Simulation summary

We ran PBEsol (partly with r2SCAN force constants) + T-matrix and Boltzmann transport on a Pd_Si center in 4H-silicon carbide (4H polytype, Si(h) site, q = +2, no phonon-carrier scattering, defect concentration 1×10²⁰ cm⁻³) (remark: the same calculation in r2SCAN missed its lab check on dopants that give free carriers; the defect's scattering is probably a little low; from a small supercell, whose images affect the defect strongly) and found that its mean phonon-defect scattering rate from the force-constant change alone (2 THz) is 0.21 ns⁻¹, its mean phonon-defect scattering rate from the force-constant change alone (3 THz) is 1.1 ns⁻¹, its mean phonon-defect scattering rate from the force-constant change alone (4 THz) is 3.7 ns⁻¹, its mean phonon-defect scattering rate from the force-constant change alone (6 THz) is 46 ns⁻¹, its mean phonon-defect scattering rate from the force-constant change alone (8 THz) is 120 ns⁻¹ and its mean phonon-defect scattering rate from the force-constant change alone (12 THz) is 82 ns⁻¹.